Computed values

We ran r²SCAN+U, with HSE06's ε∞ on MgFe$_{3}$Cr$_{8}$O$_{16}$ (#115) and found that its low-frequency dielectric constant is 12.8.
We ran PBE0 on SmTmO$_{3}$ (#62) and found that its low-frequency dielectric constant is 40.3.
When Ni2Mo3O8 (P63mc) is calculated with r²SCAN+U, with HSE06's ε∞, the low-frequency dielectric constant is 11.4.
We ran HSEsol on Rb$_{2}$AgTaS$_{4}$ (#70) and found that its low-frequency dielectric constant is 7.3.